Compound & Symmetry & Case & Theory & Remark & Result \\
\hline
sigma-nickel pyrophosphate & - & (010)-oriented surface, 14.7 Å thin film & CHGNet 0.3.0 (machine-learned potential) & not the ground state & E_surf 0.35 J/m² \\
Li5AuO4 & C2/m & P substituting for O, 1 in 16 & r²SCAN & - & substitution energy 5.30 eV \\
Sc4AsS3 & I4/mmm & - & HSE & doubtful: it includes the strain energy of another functional's geometry & ΔE_f -1.94 eV atom⁻¹ \\
NbMo2CrC2 & P3m1 & niobium-site tantalum (Ta_{Nb}), site fraction 1/4 & HSE & doubtful: the average over energy may be far from the value at the Fermi level itself, and can even change the other way & near-Fermi-level density of states (DOS, window half-width ≈ 0.4 eV) 0.375 states/eV per atom \\